DFT results

compound, space group, system, method, result
rhombohedral ordered In0.5Al0.5Sb, R3m, -, PBEsol, energy relative to the F-43m structure 0.19 meV/atom
MgZnSnSe4, Aem2, -, PET-OMAD-S+D3(BJ) (machine-learned potential), volume 24.8 Å³/atom
rhombohedral ordered Ga0.5Al0.5Sb, R3m, at p = 3 GPa, PBE0@PBE, theoretical smallest direct gap 1.744 eV
orthorhombic EuGeMg, Pnma, -, PBE+U, formation energy -0.56 eV/atom